{"formula": "gas-phase reaction ZrF2(OH)2 → ZrF2(OH) + OH", "xc": "PBE0-D3(BJ)", "Zr-O distance to the leaving ligand in the reactant [Å]": 1.908, "total Wiberg-Mayer bond order to the leaving ligand": 1.03, "relaxed force constant of the bond that breaks [N/m]": 378, "Bader charge on the leaving ligand in the reactant [e]": -0.65, "electronic dissociation energy to unrelaxed fragments [kJ/mol]": 553}
{"formula": "the gas-phase reaction Zr(NMe2)3(OPh) → Zr(NMe2)3 + OPh", "xc": "PBE0-D3(BJ)", "Zr-O distance to the leaving ligand in the reactant [Å]": 1.984, "total Wiberg-Mayer bond order to the leaving ligand": 0.78, "relaxed force constant of the bond that breaks [N/m]": 270, "Bader charge on the leaving ligand in the reactant [e]": -0.73, "electronic dissociation energy to unrelaxed fragments [kJ/mol]": 458}
{"formula": "the gas-phase reaction ZrCp2(OiPr)2 → ZrCp2(OiPr) + OiPr", "xc": "PBE0-D3(BJ)", "Zr-O distance to the leaving ligand in the reactant [Å]": 1.955, "total Wiberg-Mayer bond order to the leaving ligand": 0.93, "relaxed force constant of the bond that breaks [N/m]": 256, "Bader charge on the leaving ligand in the reactant [e]": -0.66, "electronic dissociation energy to unrelaxed fragments [kJ/mol]": 448}
{"formula": "the gas-phase reaction Zr(NMe2)(OH)3 → Zr(NMe2)(OH)2 + OH", "xc": "PBE0-D3(BJ)", "Zr-O distance to the leaving ligand in the reactant [Å]": 1.947, "total Wiberg-Mayer bond order to the leaving ligand": 0.95, "relaxed force constant of the bond that breaks [N/m]": 293, "Bader charge on the leaving ligand in the reactant [e]": -0.68, "electronic dissociation energy to unrelaxed fragments [kJ/mol]": 540}